DFT results

Within PBEsol+DMFT, a neutral H interstitial in Mn6CN2 in P-31m (27 atoms per supercell) is found to have a largest lasting moment of a d shell in the paramagnet of 2.241 μB and a largest instantaneous moment of a d shell of 2.844 μB.

The (110) face of tetragonal CaSr<sub>3</sub>Zn<sub>2</sub> in P4/mmm (10.9-Å-thick slab) was studied in vdW-DF3-opt1, where its theoretical band gap equals 0.0 eV.